Simulation summary

At the DFT (PBEsol) level, tetragonal Zn3S2Te (I-4m2, No. 119) shows an elastic constant C33 of 88.31 GPa, an elastic constant C44 of 38.14 GPa, a Poisson's ratio (Hill average) of 0.310, a longitudinal speed of sound in a polycrystal of 4.654 km/s, a transverse speed of sound in a polycrystal of 2.444 km/s and an elastic Debye temperature of 290.7 K.

According to DFT-LDA, OsB (P-6m2) has a volume of 10.0 Å³/atom.